compound	case	method	remark	result
CHOH adsorbed on Mo(110) precovered with 10.7 F per nm²	1.12 nm² cell	optB88-vdW//rev-vdW-DF2	the same calculation in rev-vdW-DF2 missed its lab check on clean surfaces; the layer rearranges into a higher form than its reference, and a lower one may exist; an adsorbed state may be short-lived; the layer has a lower arrangement that the search missed	ΔE$_{ads}$ relative to the clean surface (positive = weaker adsorption) 0.07 eV
low-cristobalite SiO$_2$ (101) facet terminated by single silanols at 4.9/nm²	C atom (in C6H15HfO3; bonded to 3 H and C; one of 3 alike) of the adsorbed product of the step O-H* + Hf(OEt)4 → O-Hf(OEt)3* + EtOH, at a coverage of 0.61/nm²	r2SCAN ΔSCF on r2SCAN+rVV10 geometries	its lab check passed, but had no case like this; the product may have lower forms	C 1s XPS peak position on a binding-energy scale zeroed at the adsorbate-free surface's vacuum level and calibrated with one measured line 290.00 eV